Simulation summary

Ag5 F6 (space group C2/m) by DFT (r2SCAN) → interband ε_2 at 3 eV 1.0, interband ε_2 at 5 eV 1.5
Gd2 Mg1 Tl1 (space group Fm-3m) by DFT (r2SCAN) → interband ε_2 at 3 eV 12, interband ε_2 at 5 eV 5.2
Ca2Zn3Ga5 (space group Ibam) by DFT (r2SCAN) → interband ε_2 at 0.5 eV 35, interband ε_2 at 0.75 eV 22, interband ε_2 at 1 eV 19, interband ε_2 at 1.25 eV 14, interband ε_2 at 1.5 eV 21, interband ε_2 at 2 eV 27
In2 Nb1 Se6 Ta2 (space group R32) by DFT (r2SCAN) → interband ε_2 at 3 eV 11, interband ε_2 at 5 eV 9.8
CaMgRh (space group Imma) by DFT (r2SCAN) → interband ε_2 at 0.5 eV 54, interband ε_2 at 0.75 eV 27, interband ε_2 at 1 eV 18, interband ε_2 at 1.25 eV 20, interband ε_2 at 1.5 eV 24, interband ε_2 at 2 eV 14
MoSi (space group P213) by DFT (r2SCAN) → interband ε_2 at 0.5 eV 95, interband ε_2 at 0.75 eV 45, interband ε_2 at 1 eV 32, interband ε_2 at 1.25 eV 18, interband ε_2 at 1.5 eV 16, interband ε_2 at 2 eV 11
ZrRuRhIn (space group F-43m) by DFT (r2SCAN) → interband ε_2 at 3 eV 22, interband ε_2 at 5 eV 11
As1 Cu2 Hf4 P1 (space group Pm) by DFT (r2SCAN) → interband ε_2 at 3 eV 12, interband ε_2 at 5 eV 11
Sr2Cu4GeSb3 (space group P-4m2) by DFT (r2SCAN) → interband ε_2 at 0.5 eV 82, interband ε_2 at 0.75 eV 29, interband ε_2 at 1 eV 20, interband ε_2 at 1.25 eV 12, interband ε_2 at 1.5 eV 7.5, interband ε_2 at 2 eV 7.4
BiP (bismuth monophosphide) (space group C2/m) by r2SCAN+rVV10 → interband ε_2 at 0.5 eV 5.7, interband ε_2 at 0.75 eV 13, interband ε_2 at 1 eV 15, interband ε_2 at 1.25 eV 14, interband ε_2 at 1.5 eV 15, interband ε_2 at 2 eV 19
Ca2 Cu3 Ga4 In1 (space group P-4m2) by DFT (r2SCAN) → interband ε_2 at 3 eV 9.1, interband ε_2 at 5 eV 5.6
Cu1 Fe1 Ga2 Ir4 (space group P4/mmm) by DFT (r2SCAN) → interband ε_2 at 3 eV 18, interband ε_2 at 5 eV 7.2